Calculated properties

Calculations on the band of the Hf-O stretch of O bonded to Hf and Sn (one mode per cell) at the reacting site after the step Sn-O-H* + HfCl4 → Sn-O-HfCl3* + HCl (earlier: SnCl4 binds at O-H and loses Cl as HCl, then H2O replaces the grafted group's Cl with OH, releasing HCl (three times)) on SiO2(101) (α-cristobalite, 4.9 single silanols/nm²) (1.6 nm² cell) with PBEsol (remark: not checked against measurements; the product may have lower forms; less sure, as it couples to atoms that were held; rough, from few k-points) yield an IR intensity per cell summed over both in-plane directions of 40 km/mol.